Computed values

the Sr-Pt-Sn compound SrPtSn [P-62m] was studied in r²SCAN, where its nearest neighbours (Pt–Sn) equals 2.87 Å and its nearest neighbours (Sr–Pt) equals 3.15 Å.

the hafnium chromium silicide Hf2Cr3Si [P63/mmc] was studied in r²SCAN, where its nearest neighbours (Cr–Cr) equals 2.41 Å, its nearest neighbours (Cr–Si) equals 2.55 Å and its nearest neighbours (Hf–Cr) equals 2.94 Å.

the manganese gallium molybdenum oxide MnGa2MoO6 [C2/c] was studied in r2SCAN+U, where its nearest neighbours (Ga–O) equals 1.82 Å, its nearest neighbours (Mo–O) equals 1.97 Å and its nearest neighbours (Mn–O) equals 2.15 Å.

Within r²SCAN, LaNiPdGe2 [I-4m2] is found to have a nearest neighbours (Ni–Ge) of 2.47 Å, a nearest neighbours (Pd–Ge) of 2.47 Å and a nearest neighbours (La–Ge) of 3.30 Å.

Within r2SCAN+rVV10, the rubidium silver plutonium selenide Rb2Ag2PuSe4 [C2/m] is found to have a nearest neighbours (Ag–Se) of 2.62 Å, a nearest neighbours (Pu–Se) of 2.85 Å and a nearest neighbours (Rb–Se) of 3.45 Å.

Within r²SCAN, LaPN2 [C2/c] is found to have a nearest neighbours (P–N) of 1.60 Å and a nearest neighbours (La–N) of 2.52 Å.

Within r²SCAN, Cu2SnSiAs4 [I-4] is found to have a nearest neighbours (Cu–As) of 2.35 Å, a nearest neighbours (Si–As) of 2.38 Å and a nearest neighbours (Sn–As) of 2.63 Å.

Cs2HgZn3F12 [C2/m] was studied in r²SCAN, where its nearest neighbours (Zn–F) equals 1.93 Å, its nearest neighbours (Hg–F) equals 2.09 Å and its nearest neighbours (Cs–F) equals 3.16 Å.

Within r2SCAN+rVV10, the lithium uranium tin sulfide LiUSnS4 [Imma] is found to have a nearest neighbours (Li–S) of 2.54 Å, a nearest neighbours (U–S) of 2.64 Å and a nearest neighbours (Sn–S) of 2.74 Å.

Within r²SCAN, the cerium gold zinc germanide CeAu2ZnGe [I4mm] is found to have a nearest neighbours (Zn–Ge) of 2.41 Å, a nearest neighbours (Au–Zn) of 2.59 Å and a nearest neighbours (Ce–Ge) of 3.37 Å.

CsKSnS3 [C2/m] was studied in r2SCAN+rVV10, where its nearest neighbours (Sn–S) equals 2.33 Å, its nearest neighbours (K–S) equals 3.10 Å and its nearest neighbours (Cs–S) equals 3.45 Å.

Within r²SCAN, Ta2VGa2 [P4/mbm] is found to have a nearest neighbours (Ga–Ga) of 2.43 Å, a nearest neighbours (Ta–Ga) of 2.56 Å and a nearest neighbours (V–Ga) of 2.61 Å.

Within r2SCAN+U, Li4Co3Ti3Sn2O16 [Cm] is found to have a nearest neighbours (Li–O) of 1.78 Å, a nearest neighbours (Co–O) of 1.93 Å, a nearest neighbours (Ti–O) of 1.93 Å and a nearest neighbours (Sn–O) of 2.01 Å.

the cesium magnesium nickel chloride CsMgNiCl6 [C2] was studied in r2SCAN+U+rVV10, where its nearest neighbours (Ni–Cl) equals 2.25 Å, its nearest neighbours (Mg–Cl) equals 2.42 Å and its nearest neighbours (Cs–Cl) equals 3.39 Å.

RbCmCl4 [P-1] was studied in r2SCAN+rVV10, where its nearest neighbours (Cm–Cl) equals 2.69 Å and its nearest neighbours (Rb–Cl) equals 3.22 Å.

Within r²SCAN, SrGeIrO6 [P-31c] is found to have a nearest neighbours (Ge–O) of 1.90 Å, a nearest neighbours (Ir–O) of 1.93 Å and a nearest neighbours (Sr–O) of 2.52 Å.